* 4H-carborundum [P63mc], Au-on-C substitution, polytype 4H, h site of the C sublattice, defect charge +3: r2SCAN + T-matrix (remark: not checked against measurements; the defect's scattering is probably a little low; a charged defect's resonance can depend on the cell's size) lowest resonant phonon-scattering frequency (sharp or broad, from the scattering phase shifts) 2.3 THz